First-principles data

- Ti4Fe5Sb4 (P-43m): DFT (r2SCAN) bulk modulus B0 122 GPa
- Pd16B3 (C2/c): RPBE (remark: −1.33 eV and −1.49 eV on other faces) RPBE Ead(CO) -1.65 eV